DFT results

Task: estimate the r2SCAN result for a Kr interstitial defect in O7SiV2 (space group Pa-3).
Answer: binding energy of one added Kr atom -2.66 eV, volume that one added Kr atom takes up 0.6 Å³ and change of the cell's net moment with one Kr atom added 0.00 μB

Q: What does r²SCAN+rVV10 give for a Kr interstitial defect in Cd2Hg2Te5Zn (space group I-4m2) (remark: for that concentration alone, with the framework broken)?
A: The binding energy of one added Kr atom is -1.54 eV.